Calculated properties

gaseous In(NH2)3 (name: triamidoindium) was studied in ωB97M-V without VV10//ωB97X-D3(BJ), where its dipole moment equals 2.41 D.
Within rev-vdW-DF2, gaseous TiBr4 (from the crystal with space group Pa-3, 8 formula units per primitive cell) is found to have a dipole moment of 0.00 D, a lowest normal-mode frequency (harmonic) of 68 1/cm and a ⟨Ti–Br⟩ of 2.331 Å.
Within scalar-relativistic r²SCAN, an isolated pair of neutral K and Sr atoms (lowest electronic state found, positive if the Sr end is positive) is found to have a dipole moment at a separation of 1.2 Å of -0.71 D, a dipole moment at a separation of 1.3 Å of -0.12 D, a dipole moment at a separation of 1.4 Å of 0.23 D, a dipole moment at a separation of 1.5 Å of 0.37 D, a dipole moment at a separation of 1.6 Å of 0.34 D and a dipole moment at a separation of 1.8 Å of -1.74 D.
gaseous GaCl2(OPh) was studied in PBE0-D3(BJ), where its dipole moment equals 1.01 D, its E_HOMO equals -6.90 eV, its calculated E_LUMO − E_HOMO equals 5.06 eV, its ZPE equals 256.1 kJ mol⁻¹, its entropy at 298 K and standard pressure equals 437 J/(mol K) and its harmonic wavenumber of the most intense infrared absorption equals 1282 1/cm.
gaseous CuCp(SMe2) (name: (cyclopentadienyl)(dimethyl sulfide)copper) was studied in ωB97M-V without VV10//ωB97X-D3(BJ), where its dipole moment equals 4.94 D.
gaseous SnHI (name: hydridoiodotin) was studied in ωB97M-V without VV10//ωB97X-D3(BJ), where its dipole moment equals 2.31 D.
Within PBE0-D3(BJ), gaseous In(thd) (thd: 2,2,6,6-tetramethyl-3,5-heptanedionato) is found to have a dipole moment of 1.51 D, an E_HOMO of -6.53 eV, a calculated E_LUMO − E_HOMO of 5.38 eV, a ZPE of 739.1 kJ mol⁻¹, an entropy at 298 K and standard pressure of 540 J/(mol K) and a harmonic wavenumber of the most intense infrared absorption of 1633 1/cm.
Within PBE0-D3(BJ), gaseous Ta(NMe2)2 is found to have a dipole moment of 0.96 D, an E_HOMO of -4.19 eV, a calculated E_LUMO − E_HOMO of 3.09 eV, a ZPE of 426.9 kJ mol⁻¹, an entropy at 298 K and standard pressure of 428 J/(mol K) and a harmonic wavenumber of the most intense infrared absorption of 2993 1/cm.
gaseous CH3SiH2CH2SiH2OH was studied in ωB97X-D3(BJ), where its dipole moment equals 1.15 D.
gaseous IrCp(CO)(PEt3) was studied in PBE0-D3(BJ), where its dipole moment equals 4.01 D, its E_HOMO equals -5.05 eV, its calculated E_LUMO − E_HOMO equals 4.69 eV, its ZPE equals 773.0 kJ mol⁻¹, its entropy at 298 K and standard pressure equals 580 J/(mol K) and its harmonic wavenumber of the most intense infrared absorption equals 2026 1/cm.
gaseous AlMe2Ph was studied in PBE0-D3(BJ), where its dipole moment equals 0.02 D, its E_HOMO equals -7.23 eV, its calculated E_LUMO − E_HOMO equals 6.16 eV, its ZPE equals 423.7 kJ mol⁻¹, its entropy at 298 K and standard pressure equals 428 J/(mol K) and its harmonic wavenumber of the most intense infrared absorption equals 747 1/cm.
Within PBE0-D3(BJ), gaseous AlCl2(OH) is found to have a dipole moment of 1.59 D, an E_HOMO of -9.34 eV, a calculated E_LUMO − E_HOMO of 8.05 eV, a ZPE of 44.8 kJ mol⁻¹, an entropy at 298 K and standard pressure of 323 J/(mol K) and a harmonic wavenumber of the most intense infrared absorption of 666 1/cm.
gaseous ZrC10H27N3Si, the monomer of Zr2(C6H15NSi)2(NMe2)4 (C6H15NSi has SMILES CC(C)(C)[Si](C)(C)[N-2]) (from the crystal with space group P21/c, 2 formula units per primitive cell) was studied in rev-vdW-DF2, where its dipole moment equals 3.60 D and its lowest normal-mode frequency (harmonic) equals 23 1/cm.
gaseous Mo(C5H12N2S)(CO)5 (C5H12N2S has SMILES CN(C)C(=S)N(C)C) (from the crystal with space group P21/c, 4 formula units per primitive cell) was studied in rev-vdW-DF2, where its dipole moment equals 10.51 D, its lowest normal-mode frequency (harmonic) equals 21 1/cm, its ⟨Mo–C⟩ equals 2.031 Å and its ⟨Mo–S⟩ equals 2.609 Å.
Within ωB97M-V without VV10//ωB97X-D3(BJ), gaseous Ru(tBu-dad) (name: (1,4-di-tert-butyl-1,4-diazabutadiene)ruthenium) (remark: a ground state's spin is unsure) is found to have a dipole moment of 1.59 D.
Within ωB97X-D3(BJ), gaseous AlCl2F is found to have a dipole moment of 0.42 D.
Within PBE0-D3(BJ), gaseous AlMe2(nBu) is found to have a dipole moment of 0.90 D, an E_HOMO of -6.96 eV, a calculated E_LUMO − E_HOMO of 6.67 eV, a ZPE of 505.6 kJ mol⁻¹, an entropy at 298 K and standard pressure of 436 J/(mol K) and a harmonic wavenumber of the most intense infrared absorption of 746 1/cm.
gaseous MoO(CH3CH(CH3)O)Cl3 was studied in ωB97X-D3(BJ), where its dipole moment equals 4.71 D.
a free pair of neutral yttrium and tantalum atoms (lowest state found, positive when the dipole vector (− to +) points toward Ta) was studied in scalar-relativistic r²SCAN, where its dipole moment at a separation of 0.35 Å equals -2.50 D, its dipole moment at a separation of 0.4 Å equals 0.08 D, its dipole moment at a separation of 0.45 Å equals 2.36 D, its dipole moment at a separation of 0.5 Å equals -0.88 D, its dipole moment at a separation of 0.6 Å equals -1.66 D and its dipole moment at a separation of 0.7 Å equals -1.45 D.
Within ωB97M-V without VV10//ωB97X-D3(BJ), gaseous Mo(C6H6)(CO)2 (name: (benzene)dicarbonylmolybdenum) is found to have a dipole moment of 3.85 D.
a free pair of neutral cobalt and tellurium atoms (lowest state found, positive when the dipole vector (− to +) points toward Te) was studied in scalar-relativistic r²SCAN, where its dipole moment at a separation of 2.2 Å equals -3.55 D.
a free pair of neutral indium and tantalum atoms (lowest state found, positive when the dipole vector (− to +) points toward Ta) was studied in scalar-relativistic r²SCAN, where its dipole moment at a separation of 0.9 Å equals 3.31 D, its dipole moment at a separation of 1 Å equals 0.58 D, its dipole moment at a separation of 1.1 Å equals 1.09 D, its dipole moment at a separation of 1.2 Å equals 3.44 D, its dipole moment at a separation of 1.3 Å equals 3.38 D and its dipole moment at a separation of 1.4 Å equals 3.12 D.
Within PBE0-D3(BJ), gaseous Bi(iBu)Cl2 is found to have a dipole moment of 4.25 D, an E_HOMO of -7.38 eV, a calculated E_LUMO − E_HOMO of 5.57 eV, a ZPE of 323.8 kJ mol⁻¹, an entropy at 298 K and standard pressure of 446 J/(mol K) and a harmonic wavenumber of the most intense infrared absorption of 318 1/cm.
Within ωB97X-D3(BJ), gaseous Ru(cyclo[C(CH2CH2)CHCHCHCH])(dmpd) (dmpd: 2,4-dimethylpentadienyl) is found to have a dipole moment of 0.65 D.
a free pair of neutral zirconium and xenon atoms (lowest state found, positive when the dipole vector (− to +) points toward Xe) was studied in scalar-relativistic r²SCAN, where its dipole moment at a separation of 2.4 Å equals 1.43 D, its dipole moment at a separation of 2.6 Å equals 1.71 D, its dipole moment at a separation of 2.8 Å equals 1.79 D, its dipole moment at a separation of 3 Å equals 1.69 D and its dipole moment at a separation of 3.25 Å equals 1.40 D.
gaseous SnMe3(OCH2CF3) (name: trimethyl(2,2,2-trifluoroethoxo)tin) was studied in ωB97M-V without VV10//ωB97X-D3(BJ), where its dipole moment equals 3.08 D.
Within ωB97M-V without VV10//ωB97X-D3(BJ), gaseous Ru(CO)2(PH3) (name: dicarbonyl(phosphine)ruthenium) is found to have a dipole moment of 4.90 D.
Within PBE0-D3(BJ), gaseous GaMe2Cl is found to have a dipole moment of 2.95 D, an E_HOMO of -7.84 eV, a calculated E_LUMO − E_HOMO of 6.94 eV, a ZPE of 191.0 kJ mol⁻¹, an entropy at 298 K and standard pressure of 356 J/(mol K) and a harmonic wavenumber of the most intense infrared absorption of 786 1/cm.
Within PBE0-D3(BJ), gaseous AgCl(thf) (thf: tetrahydrofuran) is found to have a dipole moment of 10.26 D, an E_HOMO of -6.74 eV, a calculated E_LUMO − E_HOMO of 5.78 eV, a ZPE of 314.0 kJ mol⁻¹, an entropy at 298 K and standard pressure of 403 J/(mol K) and a harmonic wavenumber of the most intense infrared absorption of 926 1/cm.
gaseous RhH(CH3O)Cl(CO) was studied in ωB97X-D3(BJ), where its dipole moment equals 2.70 D.
gaseous La(SMe)3 was studied in PBE0-D3(BJ), where its dipole moment equals 0.01 D, its E_HOMO equals -6.58 eV, its calculated E_LUMO − E_HOMO equals 4.70 eV, its ZPE equals 303.0 kJ mol⁻¹, its entropy at 298 K and standard pressure equals 479 J/(mol K) and its harmonic wavenumber of the most intense infrared absorption equals 319 1/cm.
Within ωB97X-D3(BJ), gaseous Ni(C2H5)I(CO)3 is found to have a dipole moment of 4.51 D.